compound	system	functional	remark	result
Mn4/Pt(111)	lowest flat-lying form	r²SCAN+rVV10	-	shortest Mn-Mn bond length in the cluster 2.91 Å; shortest adsorbate–Pt(surface) distance 2.52 Å; net Bader charge of the cluster 2.74 e; total Hirshfeld spin moment of the cluster 0.1 μ_B; adhesion energy relative to the free cluster frozen in its supported geometry (positive = bound) 13.50 eV
a 5-atom Mn cluster on α-cristobalite SiO2(101) with 2.4 OSiMe3 and 2.4 OH per nm²	lowest heaped or upright form	r²SCAN+rVV10	may include a change of the surface itself; an atom lies within the surface	shortest Mn-Mn bond length in the cluster 2.50 Å; shortest adsorbate–O(surface) distance 2.15 Å; net Bader charge of the cluster 0.29 e; total Hirshfeld spin moment of the cluster 13.0 μ_B; adhesion energy relative to the free cluster frozen in its supported geometry (positive = bound) 1.13 eV